Compound	Symmetry	System	Theory	Result	expt.
MgO	Fm-3m	+1.5% shear strain between [001] and [110]	HSE06 hybrid DFT	calculated smallest direct gap 6.484 eV	unstrained MgO (rock-salt, Fm-3m): band gap = 8.0 eV (approximate value)
Cu3O	P-31m	-	HSE06 hybrid DFT	volume 11 Å³/atom	-
Ba2LaTaO6	P21/c	-	r2SCAN meta-GGA	volume 16 Å³/atom	-
rhombohedral F3La3SSe2	R32, no. 155	constrained to the Y3Se2SF3 lattice	DFT (PBEsol)	lowest optical phonon at the zone centre (negative if imaginary) 95.59 cm⁻¹	-